[rev-vdW-DF2] solid Li(hmds)(C5H13NO) (C5H13NO has SMILES COCCN(C)C), ordered representation of a disordered molecular crystal, in space group P21/c, primitive cell containing 4 formula units: mean r(Li–N) = 1.986 Å, mean r(Li–O) = 1.959 Å, nearest H–H distance between neighbouring molecules = 2.25 Å, nearest C–H distance between neighboring molecules = 2.87 Å, nearest C–C distance between neighbouring molecules = 3.56 Å